First-principles data

Calculations on hexagonal NbSe2 (space group P63/mmc) with GFN1-xTB (tight binding) yield a DOS near E_F (about ±0.4 eV) of 1.004 states/eV per atom.
Calculations on orthorhombic SrLaAg2Si2 (space group Pmma) with PBEsol+D3(BJ) yield a DOS near E_F (about ±0.4 eV) of 0.570 states/eV per atom.
Calculations on cubic Ti4Pt7Ge6 (space group Im-3m) (under 2.5 GPa pressure) with LAK yield a DOS near E_F (about ±0.4 eV) of 0.502 states/eV per atom, a spin polarisation near the Fermi level of 43.47 % and a maximum spin magnetic moment on a single atom of 1.121 Bohr magnetons.
Calculations on Ru6Ag6CuNi3 (space group Fmm2) (+6.75% shear strain between [001] and [100]) with DFT-r2SCAN yield a DOS near E_F (about ±0.4 eV) of 0.977 states/eV per atom, an energy difference ΔE with respect to the unstrained lattice of 10.49 meV atom⁻¹ and a shear stress τ of 3.405 GPa.
Calculations on Fe3Se4 (space group P63/m) (on the lattice of Ti3Se4) with DFT-r2SCAN yield a DOS near E_F (about ±0.4 eV) of 0.777 states/eV per atom, a spin polarisation near the Fermi level of -3.07 % and a maximum spin magnetic moment on a single atom of 2.827 Bohr magnetons. Experiment gives unstrained Fe3Se4 (monoclinic, pseudo NiAs type, C2/m) an ordered moment of 2.89 μB (powder, for Fe, 4.2 K, Fe(1) site, 2(c), neutron diffraction).
With DFT-r2SCAN, we obtain for orthorhombic Zr6FeIn5 (space group Immm) a DOS near E_F (about ±0.4 eV) of 0.769 states/eV per atom, a spin polarisation near the Fermi level of -1.69 % and a maximum spin magnetic moment on a single atom of 2.820 Bohr magnetons.
Calculations on orthorhombic V6MnCo (space group Cmmm) ((010) biaxial strain, ε = +0.75%) with DFT-PBEsol yield a DOS near E_F (about ±0.4 eV) of 0.891 states/eV per atom, an energy difference ΔE with respect to the unstrained lattice of 1.953 meV atom⁻¹ and a direction-averaged in-plane stress σ_ip (positive for tension) of 3.337 GPa.
With BEEF-vdW, we obtain for orthorhombic IrIn2BiO8 (space group Cmmm) ((001) biaxial strain, ε = -1.6%) a DOS near E_F (about ±0.4 eV) of 0.204 states/eV per atom, a spin polarisation near the Fermi level of 21.98 % and a maximum spin magnetic moment on a single atom of 1.000 Bohr magnetons.
With HISS, we obtain for monoclinic TaMo3Se6Te2 (space group Cm) (+1% [100] uniaxial strain) a DOS near E_F (about ±0.4 eV) of 0.281 states/eV per atom.
With HISS, we obtain for trigonal Zr5Se6Te4 (space group P-3m1) a DOS near E_F (about ±0.4 eV) of 0.142 states/eV per atom.
With DFT-PBEsol, we obtain for orthorhombic PtRhNiAl3 (space group Cmmm) a DOS near E_F (about ±0.4 eV) of 0.404 states/eV per atom and a relative energy vs. I4/mmm ordering of 5.164 meV atom⁻¹.
Calculations on tetragonal TiOF (space group P41212) with PBEsol+SOC yield a DOS near E_F (about ±0.4 eV) of 0.620 states/eV per atom, a maximum spin magnetic moment on a single atom of 0.888 Bohr magnetons and a highest atom-resolved orbital moment m_L in absolute value of 0.020 Bohr magnetons.
Calculations on BaIn (space group I4/mmm) with DFT-r2SCAN yield a DOS near E_F (about ±0.4 eV) of 0.702 states/eV per atom and a relative energy E_rel (reference: P-1 structure) of -2.46 meV atom⁻¹.
With DFT-PBEsol, we obtain for cubic NbO2 (space group Pa-3) a DOS near E_F (about ±0.4 eV) of 0.814 states/eV per atom.
Calculations on tetragonal Ta8AlP3 (space group P422) with DFT-PBEsol yield a DOS near E_F (about ±0.4 eV) of 0.617 states/eV per atom.
Calculations on orthorhombic Al6N3P2As (space group Pmm2) with rMS-RPBEl yield a DOS near E_F (about ±0.4 eV) of 0.140 states/eV per atom.
Calculations on monoclinic C4H10N2Se4 (space group P21/c) with HSE06+D3(BJ) yield a DOS near E_F (about ±0.4 eV) of 0.077 states/eV per atom.
Calculations on orthorhombic Nb5Ga6 (space group Cmmm) with DFT-r2SCAN yield a DOS near E_F (about ±0.4 eV) of 0.375 states/eV per atom.
Calculations on rhombohedral Zn2In3MnS8 (space group R-3m) with DFT-r2SCAN yield a DOS near E_F (about ±0.4 eV) of 0.143 states/eV per atom, a spin polarisation near the Fermi level of 99.31 % and a maximum spin magnetic moment on a single atom of 3.976 Bohr magnetons.
Calculations on Au7AgCuSn3 (space group Imm2) (+2.4% uniaxial strain along [010]) with HISS yield a DOS near E_F (about ±0.4 eV) of 0.253 states/eV per atom.
Calculations on triclinic TiVMn2S8 (space group P-1) (P-1 chemical order, 33% hetero-pairs) with r2SCAN+rVV10 yield a DOS near E_F (about ±0.4 eV) of 0.257 states/eV per atom, a spin polarisation near the Fermi level of 67.75 %, a maximum spin magnetic moment on a single atom of 3.116 Bohr magnetons and an E_rel (reference: P-1 ordering, 67% unlike pairs) of -4.363 meV atom⁻¹.
With AM05, we obtain for rhombohedral V3Cr4 (space group R-3) (+1% [0001] uniaxial strain) a DOS near E_F (about ±0.4 eV) of 0.879 states/eV per atom.
With DFT-r2SCAN, we obtain for cubic Au2ZnIn3 (space group Pn-3m) (using the Au2Al3Zn cell parameters) (remark: doubtful) a DOS near E_F (about ±0.4 eV) of 0.313 states/eV per atom.
Calculations on SrPd4O8 (space group R-3m) (+1.5% biaxial strain in the (0001) plane) with AM05 (remark: doubtful: the average over energy may be far from the value at the Fermi level itself, and can even change the other way) yield a DOS near E_F (about ±0.4 eV) of 0.771 states/eV per atom.